Simulation summary

crystal	symmetry	functional	result
Zr4C2BiAs	P-6m2, hexagonal	r²SCAN	nearest neighbours (Zr–C) 2.33 Å; nearest neighbours (Zr–As) 2.75 Å; nearest neighbours (Zr–Bi) 3.15 Å
Pt2IrS6	C2/m	r2SCAN+rVV10	states at the Fermi level 0.45 per eV per atom
Cd2MnI6	P-31m, trigonal	r2SCAN+U+rVV10 shifted to the HSE06 gap	onset of direct absorption at 1 per μm 3.56 eV; calculated onset above band gap 0.37 eV; onset of direct absorption at 10 per μm 3.91 eV; direct absorption at 589 nm 0.00 per μm; efficiency of an ideal solar cell 0.5 μm thick by direct absorption 1.1 %
ordered Zr0.2Ti0.8Ru	P4/mmm, tetragonal	r²SCAN	bulk modulus 220 GPa
MgInIO6	P-31c	r²SCAN	electron density of states mass 0.37 m_e; effective density of conduction states at 300 K 5.7e+18 per cm³; distance to the next conduction band 1.30 eV; hole mass 6.9 m_e; hole density of states mass 19 m_e; effective density of valence states at 300 K 2.1e+21 per cm³
MoC3OS2Cl7	Pc, monoclinic	r2SCAN+U+rVV10	hole mass (at 11° from [101]) 23 m_e; hole mass (at 12° from [10−1]) 30 m_e
YIr2Si2	P4/nmm	r²SCAN	mean Bader basin volume (Y) 14.3 Å³; mean Bader basin volume (Ir) 23.8 Å³; mean Bader basin volume (Si) 10.5 Å³
C12H8N4O	Fdd2	r2SCAN+rVV10	gap slope with pressure -105 meV/GPa; calculated gap slope with log volume 1.29 eV; calculated least direct gap slope with log volume 1.16 eV; hydrostatic bulk modulus 12.3 GPa